- rhombohedral Li1 S2 Sc1 in No. 166, (10-11) surface, outermost layer half a layer of Li, subsurface S, from the bulk band edges: r2SCAN meta-GGA E_vac − E_VBM 5.70 eV
- rhombohedral B6 Ga1 O18 Sr6 Y1 in No. 148, (3-2-12) surface, outermost layer O, subsurface O and 2 O, from the bulk band edges: HSE06 hybrid DFT E_vac − E_VBM 7.11 eV
- monoclinic lanthanum pyrosilicate in No. 12, (110) surface, outermost layer 2 O, subsurface La, from the bulk band edges: r2SCAN meta-GGA E_vac − E_VBM 6.02 eV
- orthorhombic Cd2 Mg1 S1 Se2 in No. 36, (110) surface, outermost layer CdSe, subsurface CdSe, from the bulk band edges: r2SCAN+rVV10 E_vac − E_VBM 6.36 eV
- orthorhombic NiC6N2H4Br2 in No. 26, (010) surface, outermost layer H (out of HBr), subsurface C (out of 3 C), H, H, 2 C (out of 3 C), Br (out of HBr) and CN, from the bulk band edges: r2SCAN+rVV10 E_vac − E_VBM 4.64 eV
- tetragonal Bi1 Ga1 Ni2 Zr2 in No. 122, (101) surface, outermost layer half a layer of Ni, subsurface ZrBi, Ni and ZrGa, from the bulk band edges: r2SCAN meta-GGA E_vac − E_VBM 4.30 eV
- Ag2CuAsO4 in P1, (112) surface, ending in half a plane of O over Ag2As, from the bulk band edges: r2SCAN meta-GGA E_vac − E_VBM 5.26 eV
- tetragonal Ag2 Ga1 In1 Te4 in No. 82, (101) surface, outermost layer Te, subsurface In, from the bulk band edges: HSE06 hybrid DFT E_vac − E_VBM 5.43 eV
- triclinic P3 Ru1 in No. 2, (001) surface, outermost layer P, subsurface Ru, from the bulk band edges: HSE06 hybrid DFT E_vac − E_VBM 5.88 eV
- Li4PbO4 in Cmcm, (111) surface, ending in O over 3 Li, from the bulk band edges: r2SCAN meta-GGA E_vac − E_VBM 6.21 eV
- trigonal Ge3 Se2 Te1 in No. 156, (10-10) surface, outermost layer half a layer of GeTe, subsurface GeSe, from the bulk band edges: HSE06 hybrid DFT E_vac − E_VBM 4.72 eV
- rhombohedral Gd2(C3H2O6)3·6H2O in No. 155, (0001) surface, outermost layer Gd, subsurface 3 O, from the bulk band edges: HSE06 hybrid DFT E_vac − E_VBM 7.98 eV
- Ag2HgGeTeS3 in Cm, (110) surface, ending in half a plane of Hg over Te, from the bulk band edges: r2SCAN+rVV10 E_vac − E_VBM 5.04 eV
- inverse perovskite Ba3SiO, (100) surface, outermost layer 2 Ba, subsurface Si, from the bulk band edges: r2SCAN+rVV10 (remark: The ionisation energy lies outside the usual range, so it may be wrong) E_vac − E_VBM 1.77 eV
- orthorhombic S4 Sc2 Sr1 in No. 62, (101) surface, outermost layer S, subsurface ScS, from the bulk band edges: r2SCAN meta-GGA E_vac − E_VBM 6.06 eV
- C24H18CuN2O8 in P-1, (100) surface, ending in H (out of C2H2) over O, C, 2 H (out of CH2), half a plane of C, C (out of CH2), O, C2H (out of C2H2) and C2O, from the bulk band edges: r2SCAN+rVV10 E_vac − E_VBM 5.63 eV